Simulation summary

With ωB97M-V//ωB97X-D3(BJ), we obtain for gaseous HfCl(OEt) (name: chloro(ethoxo)hafnium) (remark: the spin-orbit correction may lower a closed shell slightly too much) a Hf 6s share of the orbital emptied by vertical ionization of 65 %, a Hf 5d share of the orbital emptied by vertical ionization of 30 %, a share of the orbital emptied by vertical ionization that lies outside the free atoms' occupied shells of 4 % and a root-mean-square radius of the orbital emptied by vertical ionization of 1.8 Å. Calculations on gaseous HfCl(NMe2) (name: chloro(dimethylamido)hafnium) with ωB97M-V//ωB97X-D3(BJ) (remark: the spin-orbit correction may lower a closed shell slightly too much) yield a Hf 6s share of the orbital emptied by vertical ionization of 60 %, a Hf 5d share of the orbital emptied by vertical ionization of 33 %, a share of the orbital emptied by vertical ionization that lies outside the free atoms' occupied shells of 5 % and a root-mean-square radius of the orbital emptied by vertical ionization of 1.8 Å.